Calculated properties

Crystal  Symmetry  System  Method  Remark  Result
ZrRuAu2  P4/mmm  -  PBEsol  doubtful  electronic density of states near the Fermi level (within about 0.4 eV) 0.230 states/eV per atom
Au3HgPt4Zr  Fmm2  -  PBEsol  -  electronic density of states near the Fermi level (within about 0.4 eV) 0.376 states/eV per atom
NbRu2Ta2W  Cmmm  neutral Nb-on-Ru antisite defect, 24 atoms per supercell  rMS-RPBEl  -  electronic density of states near the Fermi level (within about 0.4 eV) 0.518 states/eV per atom
IrPdCoNiSi2  Pmm2  -  vdW-DF-cx  -  electronic density of states near the Fermi level (within about 0.4 eV) 0.779 states/eV per atom
Cu2GaY2  C2/m  neutral Y self-interstitial, 35 atoms per supercell  r2SCAN+SOC  -  electronic density of states near the Fermi level (within about 0.4 eV) 0.697 states/eV per atom
Mg2Al3B10  P6/mmm  Ag substituting for Mg, 25% Ag  HSE06  -  electronic density of states near the Fermi level (within about 0.4 eV) 0.089 states/eV per atom
W4PtCuAl10  I4/mmm  Fe substituting for Al (next to 8 Al and 4 W), 5% Fe  BLYP  -  electronic density of states near the Fermi level (within about 0.4 eV) 0.469 states/eV per atom; spin polarisation near the Fermi level -6.42 %; net spin magnetization integrated over the cell 4.068 μ_B; highest spin magnetic moment among all atomic sites 2.694 μ_B
A15 AuTa3  Pm-3n  substitutional Be impurity at the Au site, on 1 of 8 sublattice sites  rMS-RPBEl  -  electronic density of states near the Fermi level (within about 0.4 eV) 0.991 states/eV per atom